Calculations on a film of platinum on F-terminated diamond(001) with DFT (r2SCAN) yield an energy per unit interface area of -2.32 J m⁻².